strontium titanium iron oxide Sr2TiFeO6 (Fm-3m, No. 225) by DFT-PBEsol (remark: doubtful) -> bulk modulus 192 GPa
BaMgTe2O7 (Ama2), +3% uniaxial strain along [100] by LAK (remark: doubtful) -> hole mass (harmonic mean over directions) 2.168 m_e
europium indium silicide EuIn2Si2 (P4mm, No. 99), uniaxially strained by +2.4% along [001] by WC -> calculated band gap 0.0 eV
Au2CoGeO4 (Pc, No. 7) by PBE+U -> volume 16 Å³/atom
Hg3Cd3SeTe5 (P3m1, No. 156) by DFT-PBEsol -> formation energy -0.3 eV/atom
Hf3Zr2S10 (P-3m1), +1.5% shear strain between [1-100] and [11-20] by PBE+D3(BJ) -> calculated smallest direct gap 1.354 eV
calcium zirconium rhodium silicide CaZrRh6Si4 (P6/mmm, No. 191) by DFT-PBE -> volume 16 Å³/atom
indium telluride In2Te3, sheet, cell parameters taken from Sb2Te3 by DFT-PBE (remark: doubtful) -> hole mass (harmonic mean over directions) 0.255 m_e
gallium scandium oxide GaScO3 (Cm, No. 8) by BLYP -> calculated smallest direct gap 3.021 eV
tin magnesium oxide SnMgO2, sheet by DFT-PBEsol (remark: doubtful) -> ionization potential 5.5 eV
W4SSe6Te (Cm, No. 8), under biaxial strain of -1.5% in the (100) plane by rev-vdW-DF2 -> calculated smallest direct gap 1.145 eV
nickel antimonide Ni3Sb (R-3m, No. 166) by r²SCAN+rVV10 (remark: doubtful: it includes the strain energy of another functional's geometry) -> formation energy 0.5 eV/atom [observed: Ni3Sb (δ, Pmmn): formation enthalpy -75.3 kJ/mol]